Calculated properties

formula, space group, system, functional, result
MgHg4Zn3Se8, P3m1, on the lattice of MgHg4Zn3S8, GW (G0W0 from r²SCAN), theoretical smallest valence-to-conduction band gap at the same k-point 1.083 eV
intermetallic Ta4W5, P-3m1, -, r²SCAN, volume per atom 16.7 Å³ per atom